DFT results

Formula; Case; Method; Remark; Shortest Hf–O bond [angstrom]; Longest Hf-O bond distance [angstrom]; d(Hf–Br_ads) [angstrom]
pristine (1̄11) facet of m-HfO₂; "surface Hf atom (bonded to 6 O, and to Br of the adsorbate; 1.3 Å below the adsorbate-free surface's top heavy atom) beside reacted HBr (split into Br (on Hf) and H (on O)), coverage 0.76 per nm²"; r2SCAN+rVV10; other products may be lower; 2.05; 2.22; 2.72